Computed values

- substitutional N at the O site in a-InGaZnO with In:Ga:Zn = 1:4:1, 3-fold O site, pre-defect distances 1.87/2.10 Å to Ga and 2.18 Å to In: HSE06 (remark: a learned potential made the glass; not checked against measurements, and a related check on crystals missed; one site in one model) transition level (+/−) above Ev 1.93 eV
- monoclinic hafnium dioxide (P21/c, No. 14), Ru substituting for Hf (Ru_Hf), total magnetic moment 2 μB for q = +2 and 3 μB for q = +1: HISS (remark: the host itself traps this carrier about as well; this method missed its lab check) double donor level (2+/+) above Ev 0.54 eV, double donor level (2+/+) below Ec 6.04 eV
- beta-gallia, Rh substituting for Ga (Rh_Ga), Wyckoff position 4i, 6-fold coordinated by O, average bond length 2.00 Å: HSE06 (remark: less sure for a partly filled d or f shell; the carriers may be the host's own; a charge may not be stable; the host's gap may be too narrow) double donor level (2+/+) above Ev 0.31 eV, double donor level (2+/+) below Ec 3.91 eV
- monoclinic ZrO2 (P21/c), Ru on Zr's site: HSE06 (remark: less sure for a partly filled d or f shell; a charge may not be stable; the host's gap may be too narrow) transition level (2−/4−) above Ev 5.03 eV, transition level (2−/4−) below Ec 0.23 eV
- zinc-blende GaP (F-43m), Ru on Ga's site, net spin 0 μB at charge +1 and 1 μB at charge 0: r2SCAN (remark: this method missed its lab check) donor level (+/0) above Ev 0.67 eV, donor level (+/0) below Ec 1.18 eV
- Al3YN4 (Cm, No. 8), Co substituting for Al (Co_Al), chemically ordered alloy, 2a site, 4 N neighbors, mean bond length 1.96 Å: r²SCAN with HSE06 band edges (remark: less sure for a partly filled d or f shell; a charge may not be stable; the host's gap may be too narrow; this method missed its lab check) double acceptor level (−/2−) above Ev 3.56 eV, double acceptor level (−/2−) below Ec 0.15 eV
- ZB gallium(III) arsenide, interstitial Zn (Zn_i): G0W0 from r²SCAN + r²SCAN relaxation energies (remark: a lower state may be missing; spin-orbit coupling matters here, and is left out; not converged with the cell's size; not checked against measurements) double donor level (2+/+) above Ev 1.00 eV, donor level (+/0) above Ev 1.27 eV
- rhombohedral yttrium oxyfluoride (R-3m, No. 166), S substituting for F (S_F): r²SCAN with HSE06 band edges (remark: the host's gap may be too narrow; this method missed its lab check) transition level (+/−) above Ev 2.39 eV, transition level (+/−) below Ec 4.25 eV
- low quartz (silicon dioxide), C substituting for Si adjacent to interstitial H (C_Si–H_i), ground-state configuration in each charge state: r2SCAN (remark: not checked against measurements) transition level (+/−) above Ev 4.06 eV, linear pressure coefficient of ε(+1/-1) − E_VBM 40 meV/GPa, d(EC − ET)/dp, +1/-1 level 54 meV/GPa
- bixbyite indium sesquioxide, Cr substituting for In (Cr_In), ground-state configuration in each charge state: HSE06 (remark: its two charges lie on unlike sites or axes; not checked against measurements) donor level (+/0) above Ev 1.21 eV, linear pressure coefficient of ε(+1/0) − E_VBM 11 meV/GPa, d(EC − ET)/dp, +1/0 level 26 meV/GPa
- magnesia (Fm-3m, No. 225), Ti substituting for Mg (Ti_Mg): DD-RSH-CAM (remark: less sure for a partly filled d or f shell; a charge may not be stable; the host's gap may be too wide; this method missed its lab check) acceptor level (0/−) above Ev 8.52 eV, acceptor level (0/−) below Ec 0.01 eV
- rhombohedral barium titanium oxide, interstitial Ar (Ar_i): HSE06 (remark: the carriers may be the host's own; a lower state may be missing; the guest may have taken a host atom's site; the host's gap is unsure; this method missed its lab check) transition level (2+/0) above Ev 2.52 eV, transition level (2+/0) below Ec 1.77 eV
- BN (F-43m), Co on B's site, in its lowest form at each charge: r2SCAN (remark: the spin is unsure; not checked against measurements) acceptor level (0/−) above Ev 1.94 eV, linear pressure coefficient of ε(0/-1) − E_VBM 8 meV/GPa, d(EC − ET)/dp, 0/-1 level -4 meV/GPa
- Ga_W defect in a free-standing 2H-WS2 monolayer: r²SCAN+rVV10 with spin–orbit coupling (remark: such values missed their lab check) double acceptor level (−/2−) above Ev 1.88 eV, double acceptor level (−/2−) below Ec -0.17 eV, charge-state transition energy E(-1/-2) on the absolute vacuum scale -3.85 eV
- an adatom of K on free-standing monolayer GaS: HSE06 (remark: such values missed their lab check) donor level (+/0) above Ev 2.78 eV, donor level (+/0) below Ec 0.46 eV, charge-state transition energy E(+1/0) on the absolute vacuum scale -4.00 eV, acceptor level (0/−) above Ev 2.96 eV, acceptor level (0/−) below Ec 0.27 eV, charge-state transition energy E(0/-1) on the absolute vacuum scale -3.81 eV
- beta-silicon nitride, Fe substituting for Si (Fe_Si), total magnetic moment 4 μB for q = 0 and 5 μB for q = -1: HISS (remark: the spin is unsure; may be a broken-symmetry spin state; this method missed its lab check) acceptor level (0/−) above Ev 1.14 eV, acceptor level (0/−) below Ec 5.48 eV
- α-Al2O3 (R-3c), Sb on Al's site, net spin 0 μB at charge 0 and 1 μB at charge -1: HISS (remark: this method missed its lab check) acceptor level (0/−) above Ev 7.45 eV, acceptor level (0/−) below Ec 1.99 eV
- 2H-tungsten diselenide (P63/mmc, No. 194), Mn substituting for W (Mn_W): DD-RSH-CAM (remark: less sure for a partly filled d or f shell; a charge may not be stable; this method missed its lab check) donor level (+/0) above Ev 0.10 eV, donor level (+/0) below Ec 1.41 eV, double acceptor level (−/2−) above Ev 1.29 eV, double acceptor level (−/2−) below Ec 0.22 eV
- B-tantalum(V) oxide (C2/c, No. 15), interstitial W (W_i): DD-RSH-CAM (remark: a lower state may be missing; spin-orbit coupling matters here, and is left out; less sure for a partly filled d or f shell; a charge may not be stable; this method missed its lab check) double donor level (2+/+) above Ev 4.22 eV, double donor level (2+/+) below Ec 1.44 eV
- wurtzite aluminum nitride (P63mc, No. 186), Sr substituting for Al (Sr_Al), ground-state configuration in each charge state: DD-r²SCAN (remark: not checked against measurements) acceptor level (0/−) above Ev 1.86 eV, linear pressure coefficient of ε(0/-1) − E_VBM 4 meV/GPa, d(EC − ET)/dp, 0/-1 level 39 meV/GPa
- Nb_Mo substitutional impurity in unsupported Janus monolayer MoSSe with 2H structure: dielectric-dependent range-separated hybrid r²SCAN (remark: such values missed their lab check) donor level (+/0) above Ev 0.13 eV, donor level (+/0) below Ec 2.46 eV, charge-state transition energy E(+1/0) on the absolute vacuum scale -6.21 eV, acceptor level (0/−) above Ev 0.92 eV, acceptor level (0/−) below Ec 1.67 eV, charge-state transition energy E(0/-1) on the absolute vacuum scale -5.41 eV
- anatase (titania), P substituting for Ti (P_Ti): HSE06 + a hydrogenic model with r²SCAN's band mass (remark: the host's gap is unsure; this method missed its lab check) donor level (+/0) above Ev 3.68 eV, donor level (+/0) below Ec 0.00 eV
- diamond (carbon), Te substitutional (Te_C): r²SCAN with HSE06 band edges (remark: an unsure finite-size correction; the host's gap may be too narrow) double donor level (2+/+) above Ev 3.11 eV, double donor level (2+/+) below Ec 2.19 eV
- rutile MgF2 (P42/mnm), S on F's site: r²SCAN with HSE06 band edges (remark: the host's gap may be too narrow; this method missed its lab check) acceptor level (0/−) above Ev 5.71 eV, acceptor level (0/−) below Ec 3.76 eV